Simulation summary

Task: estimate the PET-OMat-S (machine-learned potential) result for the (100) face of Fe4Pt2Pd3 in #12 (16.0 Å thick).
Answer: γ_surf 2.0 J/m²

Q: What does rMS-RPBEl give for the (11-20) surface of InGa4As2Sb3 in R3m (8.5 Å film) (remark: doubtful: it includes the strain energy of another functional's geometry)?
A: The γ_surf is 0.4 J/m².

Q: What does LDA give for the (010) face of TiNiGe in #62 (5.6 Å thick) (remark: doubtful: it includes the strain energy of another functional's geometry)?
A: The γ_surf is 2.8 J/m².

Task: estimate the PET-MAD-S 1.6 (machine-learned potential) result for the (10-10) face of CdCN2 in #166 (4.1 Å thick).
Answer: γ_surf 1.1 J/m²

Task: estimate the LDA result for the (010) face of Sc3NO3 in #11 (6.3 Å thick) (remark: doubtful: it includes the strain energy of another functional's geometry).
Answer: γ_surf 2.2 J/m²

Q: What does BLYP give for the (10-11) face of LaV6Sn6 in #191 (12.7 Å thick) (remark: doubtful: it includes the strain energy of another functional's geometry)?
A: The γ_surf is 0.8 J/m².

Q: What does r2SCAN+SOC give for the (001) face of TiTaGe in #139 (21.2 Å thick)?
A: The γ_surf is 1.5 J/m².

Task: estimate the LDA result for the (100) surface of UAsS in P4/nmm (3.8 Å film) (remark: doubtful: it includes the strain energy of another functional's geometry).
Answer: γ_surf 1.2 J/m²